Calculated properties

5-layer WSe$_2$ slab with the stacking sequence AbA-BcB-CaC-AbA-BcB, stacking notation starts at the bottom, capitals mark anions | DFT (LDA) (remark: not checked against measurements) | a (constrained to the monolayer lattice constant a$_{ML}$): 3.252 Å | potential step (top vacuum minus bottom vacuum): -264.6 mV | perpendicular 2D polarization P$_⊥$ (positive from bottom to top): -2.343 pC/m